DFT results

Compound, Space group, Functional, ε_elec from r2SCAN
Ni1 Si64, No. 166, r2SCAN, 12.40
Bi2W3O10(TeO3)2, C2/c, r2SCAN, 5.41
ordered AlSb0.5As0.5, No. 122, r2SCAN, 9.37
Al1 B2 Bi1 O6, No. 5, r2SCAN, 2.97
CuC2H4SI, No. 85, r2SCAN, 3.89
Zn2SiO4, Pbca, r2SCAN, 3.18
As2 Rb2 Si1, No. 72, r2SCAN, 5.48
Al2 Ca3 P4, No. 15, r2SCAN, 7.68